Computed values

Within LAK on r2SCAN geometries, an O atom (bonded to 3 In and 1 Zn; 3.35 Å from the defect) at interstitial H (charge -1; as H on metal; nearest metals Zn at 1.6 Å, Zn at 1.7 Å, Zn at 3.0 Å, Ga at 3.1 Å and Zn at 3.2 Å) in InGaZnO4 in the amorphous phase (remark: such values missed their lab check; a learned potential made the glass; usually not the lowest form at this charge) is found to have a nuclear quadrupole coupling constant C_Q of ¹⁷O of 2.51 MHz.